Q: What does hybrid DFT (HSE06) give for P2 Si1 Zn1 (Pna21, #33)?
A: The calculated smallest direct gap is 2.242 eV.
Experimentally, P2 Si1 Zn1 (chalcopyrite, I-42d) has a smallest direct gap of 2.96 eV (298 K, at Gamma).

Q: What does HISS give for Se5 Sn4 Sr1 (Immm, #71)?
A: The calculated smallest direct gap is 0.644 eV and the hole mass (harmonic mean over directions) is 0.108 m_e.